{"compound": "Ga₃InAs₃N", "space_group": "Pm", "system": "+1.2% uniaxial strain along [001]", "method": "r2SCAN", "lowest optical phonon at the zone centre (negative if imaginary) [cm⁻¹]": 59.35}
{"compound": "TiCu₂As₂", "space_group": "P3̄m1", "method": "HSE12s", "theoretical band gap [eV]": 0.0}
{"compound": "MgHgS2", "space_group": "P-4m2", "system": "-2% uniaxial strain along [100]", "method": "PET-OMAD-S (machine-learned potential)", "remark": "without LO-TO splitting", "top optical phonon [cm-1]": 347}
{"compound": "Ruddlesden-Popper Fe₂Sr₃O₆", "method": "HSE06", "remark": "not the ground state", "volume [Å³/atom]": 14}
{"compound": "AgCu₃Ba₂O₄", "space_group": "C2/m", "method": "PET-OMat-S (machine-learned potential)", "volume [Å³/atom]": 18}
{"compound": "Mg₂TeSe", "space_group": "P4/mmm", "system": "3 + 3 superlattice", "method": "HSE06", "theoretical band gap [eV]": 1.4}
{"compound": "Fr₂S₃", "space_group": "Cmc2₁", "method": "PET-MAD-S 1.6+D3(BJ) (machine-learned potential)", "bulk modulus [GPa]": 15}
{"compound": "NaK₂Sb", "space_group": "F4̄3m", "method": "r2SCAN", "energy of formation [eV/atom]": -0.5}
{"compound": "lithium metagermanate", "space_group": "Cc", "method": "PBEsol", "lowest optical phonon at the zone centre (negative if imaginary) [cm⁻¹]": 129.2, "mean electronic relative permittivity": 3.097, "long-wavelength refractive index (mean over directions)": 1.760, "lab value": "Li2GeO3 (Cmc21): refractive index = 1.7 (at 589 nm)"}
{"compound": "Zn₃Mg₂O₅", "space_group": "I4/mmm", "method": "LDA", "remark": "doubtful: it includes the strain energy of another functional's geometry", "energy of formation [eV/atom]": -2.2}
{"compound": "HgCdTe₂", "space_group": "Pmc2₁", "method": "PET-OMat-S (machine-learned potential)", "energy of formation [eV/atom]": -0.3}
{"compound": "Pt3Pd", "space_group": "I4/mmm", "system": "+3% biaxial strain in the (001) plane", "method": "HSE06", "density of states within about 0.2 eV of the Fermi level [states/eV per atom]": 1.076, "mean Fermi velocity [10⁵ m/s]": 3.578, "energy relative to the unstrained cell [meV/atom]": 4.005, "mean in-plane stress, positive in tension [GPa]": 1.857}
{"compound": "Ti3MoAl2", "space_group": "P4/mmm", "method": "PBEsol", "remark": "doubtful", "resistivity times mean free path, ρλ (along c) [10⁻¹⁶ Ω m²]": 26.46}
{"compound": "Zn₃NbMg₂", "space_group": "P4/mmm", "method": "BEEF-vdW", "density of states within about 0.2 eV of the Fermi level [states/eV per atom]": 0.443}
{"compound": "AgSrGe₃", "space_group": "I4mm", "method": "PBEsol", "resistivity times mean free path, ρλ (along c) [10⁻¹⁶ Ω m²]": 73.42}
{"compound": "InBPSb", "space_group": "Pmm2", "method": "revTPSS", "density of states within about 0.2 eV of the Fermi level [states/eV per atom]": 0.239}
{"compound": "Pt₂TiCaGe", "space_group": "I4̄m2", "method": "optB88-vdW", "energy of formation [eV/atom]": -0.9}
{"compound": "RhPt₃", "space_group": "P6₃/mmc", "method": "HSE06", "theoretical band gap [eV]": 0.0}
{"compound": "AlGaNP", "space_group": "P3m1", "system": "-1.5% uniaxial strain along [11-20]", "method": "SevenNet-l3i5 (machine-learned potential)", "energy relative to the unstrained cell [meV/atom]": 1.063, "uniaxial stress, positive in tension [GPa]": -1.454}
{"compound": "double perovskite ScBa₂SbO₆", "system": "+2.25% biaxial strain in the (001) plane, other dimensions held", "method": "r2SCAN", "lowest optical phonon at the zone centre (negative if imaginary) [cm⁻¹]": 106.4, "mean electronic relative permittivity": 4.221, "long-wavelength refractive index (mean over directions)": 2.055, "birefringence (extraordinary less ordinary index)": 0.005}
{"compound": "CdNaRbSe₂", "space_group": "I4̄m2", "method": "PBEsol", "theoretical band gap [eV]": 1.1}
{"compound": "BaMg2S3", "space_group": "P-3m1", "method": "OFR2", "mean electron mass [m_e]": 0.50}
{"compound": "KIBr₂", "space_group": "R3̄m", "method": "MS1", "mean electron mass [m_e]": 1.00}
{"compound": "K2SnSTe2", "space_group": "P3m1", "method": "r2SCAN", "remark": "without LO-TO splitting", "top optical phonon [cm-1]": 222}
{"compound": "LuRhF6", "space_group": "R-3", "method": "HSE06", "theoretical smallest direct gap [eV]": 4.502}
{"compound": "NbTiSr₂O₆", "space_group": "I4/m", "method": "PBEsol", "density of states within about 0.2 eV of the Fermi level [states/eV per atom]": 0.212, "shear modulus (Hill average) [GPa]": 70.01, "Young's modulus (Hill average) [GPa]": 185.8, "elastic constant C11 [GPa]": 291.0, "elastic constant C12 [GPa]": 111.0, "elastic constant C13 [GPa]": 113.1}
{"compound": "TiMoSi3C5", "space_group": "P3m1", "system": "-1% biaxial strain in the (0001) plane", "method": "PBEsol", "density of states within about 0.2 eV of the Fermi level [states/eV per atom]": 0.332, "energy relative to the unstrained cell [meV/atom]": 3.255, "mean in-plane stress, positive in tension [GPa]": -4.617}
{"compound": "BiSrBaSbO₆", "space_group": "Cm", "method": "HSE06", "volume [Å³/atom]": 15}
{"compound": "AlIn₂P₂As", "space_group": "I4̄m2", "method": "GFN1-xTB (tight binding)", "shear modulus (Hill average) [GPa]": 22.44, "Young's modulus (Hill average) [GPa]": 60.44, "elastic constant C11 [GPa]": 103.7, "elastic constant C12 [GPa]": 41.44, "elastic constant C13 [GPa]": 55.29, "elastic constant C33 [GPa]": 80.80}
{"compound": "TiGe", "space_group": "Cmcm", "system": "on the lattice of ZrGe", "method": "optB88-vdW", "density of states within about 0.2 eV of the Fermi level [states/eV per atom]": 0.799, "mean Fermi velocity [10⁵ m/s]": 2.420}
{"compound": "Al₃Ga₅TeSe₇", "space_group": "P3m1", "system": "-1.5% biaxial strain in the (0001) plane", "method": "HSE06+D3(BJ)", "theoretical band gap [eV]": 0.8}
{"compound": "Al₄Cu₂NiIr", "space_group": "Pmmm", "method": "PBEsol", "remark": "without LO-TO splitting", "top optical phonon [cm-1]": 403}